Simulation summary

Within r²SCAN, Zr6RuTe2 (P-62m) is found to have a planar-surface αs of 42 %, a localised surface plasmon Q factor (−ε1/ε2) for 800 nm light of 0.04, a reflectance (800 nm) of 62 % and a visible light transmittance of a film 10 nm thick of 21 %.